When ScGaN2 (space group R-3m) is calculated with PBEsol, the lowest zone-center optical phonon frequency (negative if imaginary) is 136.6 cm-1, the mean high-frequency relative permittivity is 8.978, the mean long-wavelength refractive index is 2.996 and the birefringence n$_∥$ − n$_⊥$ relative to the optic axis is -0.060.
We ran PBE on zinc blende ZnS (space group #216) ((001) plane strained biaxially by -2.4%) and found that its lowest zone-center optical phonon frequency (negative if imaginary) is 271.2 cm-1.
We ran PET-OMat-S (machine-learned potential) on CsY2CAs (space group P4mm) and found that its lowest zone-center optical phonon frequency (negative if imaginary) is 44.21 cm-1.
When a nanosheet of WTiSe$_4$ is calculated with PBEsol, the lowest zone-center optical phonon frequency (negative if imaginary) is 95.32 cm-1.
We ran PBEsol on cubic CsPbF3 (space group Pm-3m) (-1% uniaxial strain along [001]) and found that its lowest zone-center optical phonon frequency (negative if imaginary) is -79.45 cm-1.
We ran MACE-MPA-0 (machine-learned potential) on AlGa (space group #123) and found that its lowest zone-center optical phonon frequency (negative if imaginary) is 127.3 cm-1.
When Ag$_2$CrO$_4$ (space group #63) is calculated with MACE-MPA-0 (machine-learned potential), the lowest zone-center optical phonon frequency (negative if imaginary) is 32.65 cm-1.
We ran rigid-ion Morse (force field) on GeSiO$_4$ (space group #65) (+2.25% shear deformation between [001] and [100]) and found that its lowest zone-center optical phonon frequency (negative if imaginary) is 188.3 cm-1.
We ran PET-OMat-S (machine-learned potential) on PdIrSi (space group #189) and found that its lowest zone-center optical phonon frequency (negative if imaginary) is 52.01 cm-1.
We ran r²SCAN on RbPb$_2$PBr$_2$ (space group #187) ((0001) plane strained biaxially by -1%) and found that its lowest zone-center optical phonon frequency (negative if imaginary) is 37.04 cm-1.
We ran PBEsol on SiO$_2$ (space group #40) ((100) plane strained biaxially by -1%) and found that its lowest zone-center optical phonon frequency (negative if imaginary) is 21.63 cm-1, its mean high-frequency relative permittivity is 2.226 and its mean long-wavelength refractive index is 1.492. In the lab, unstrained SiO2 (amorphous) shows an electronic permittivity of 2.1. In the lab, unstrained SiO2 (quartz, P3121) shows a refractive index of 1.553 (at 589.3 nm, 293 K).
When TiCoCu$_2$ (space group #99) is calculated with PBEsol, the lowest zone-center optical phonon frequency (negative if imaginary) is 157.2 cm-1.
We ran r²SCAN on hexagonal MoP ((10$\bar{1}$0) plane strained biaxially by +2%) and found that its lowest zone-center optical phonon frequency (negative if imaginary) is 372.5 cm-1.
When HfSiC$_2$ (space group #186) is calculated with PET-MAD-S 1.6 (machine-learned potential), the lowest zone-center optical phonon frequency (negative if imaginary) is 52.08 cm-1.
When Fe$_2$PtCo (space group #47) is calculated with EAM (force field), the lowest zone-center optical phonon frequency (negative if imaginary) is 86.85 cm-1.
We ran PBEsol on tetragonal WSi$_2$ (space group #139) (-2% strain applied along the [001] axis) and found that its lowest zone-center optical phonon frequency (negative if imaginary) is 263.6 cm-1.
When ZrHf$_3$Si$_4$ (space group #47) is calculated with PET-MAD-S 1.6 (machine-learned potential), the lowest zone-center optical phonon frequency (negative if imaginary) is -64.71 cm-1.
We ran PBEsol on Al$_4$SbAs$_3$ (space group #215) ((001) plane strained biaxially by +1.5%) and found that its lowest zone-center optical phonon frequency (negative if imaginary) is 79.32 cm-1.
When Sr$_2$HfSnO$_6$ (space group #87) is calculated with LDA, the lowest zone-center optical phonon frequency (negative if imaginary) is -71.65 cm-1.
We ran PBE+D3(BJ) on Mo$_2$S$_3$Te (space group #156) (+1.5% strain applied along the [0001] axis) and found that its lowest zone-center optical phonon frequency (negative if imaginary) is 31.05 cm-1.
We ran PET-MAD-S 1.6 (machine-learned potential) on ScTi4TaGa8 (space group C2/m) and found that its lowest zone-center optical phonon frequency (negative if imaginary) is 44.01 cm-1.
When In2PSb (space group P-4m2) (on the lattice of In2PAs) is calculated with PBE, the lowest zone-center optical phonon frequency (negative if imaginary) is 28.30 cm-1.
When SnGeSTe (space group R3m) (-3.6% biaxial strain in the (0001) plane) is calculated with CHGNet 0.3.0 (machine-learned potential), the lowest zone-center optical phonon frequency (negative if imaginary) is -69.19 cm-1.
We ran r²SCAN on InBN$_2$ (space group #156) (in the GaBN$_2$ lattice) and found that its lowest zone-center optical phonon frequency (negative if imaginary) is 162.4 cm-1.
When cubic CsPbI$_3$ (pressure: 0.5 GPa) is calculated with LDA, the lowest zone-center optical phonon frequency (negative if imaginary) is -28.68 cm-1.
When ZnSnO$_2$ (space group #99) is calculated with MACE-MPA-0+D3(BJ) (machine-learned potential) (remark: doubtful: it relaxed to a cell whose proportions differ from the given one's by over 8%), the lowest zone-center optical phonon frequency (negative if imaginary) is 138.9 cm-1.
We ran MACE-MPA-0 (machine-learned potential) on ZrSiO4 (space group P63mc) and found that its lowest zone-center optical phonon frequency (negative if imaginary) is 25.80 cm-1.
We ran PBEsol on cubic SrTiO$_3$ (space group #221) ((001) plane strained biaxially by -0.75%) and found that its lowest zone-center optical phonon frequency (negative if imaginary) is -103.7 cm-1, its mean high-frequency relative permittivity is 6.339, its mean long-wavelength refractive index is 2.518 and its birefringence n$_∥$ − n$_⊥$ relative to the optic axis is -0.014. Experimentally, unstrained SrTiO3 (cubic, Pm-3m) has a refractive index of 2.38 (at 656.3 nm). Experimentally, unstrained SrTiO3 (perovskite, Pm-3m) has an electronic permittivity of 5.2. Experimentally, unstrained SrTiO3 (phase not stated) has a size of the birefringence of 0.0024 (single crystal, fully 18O-substituted, approximate low-temperature maximum, under 1.40 kV/cm along [110], rotating analyzer).
When LiTiV2O6 (space group Cm) is calculated with PET-OMat-S (machine-learned potential), the lowest zone-center optical phonon frequency (negative if imaginary) is 79.73 cm-1.
We ran PBE on antiperovskite Ca$_3$SbN (+1% strain applied along the [110] axis) and found that its lowest zone-center optical phonon frequency (negative if imaginary) is 100.3 cm-1.
We ran PET-OMat-S (machine-learned potential) on Sc$_5$In$_2$N$_7$ (space group #12) and found that its lowest zone-center optical phonon frequency (negative if imaginary) is 110.5 cm-1.
We ran PET-OMat-S+D3(BJ) (machine-learned potential) on AsAlN$_2$ (space group #156) and found that its lowest zone-center optical phonon frequency (negative if imaginary) is 100.4 cm-1.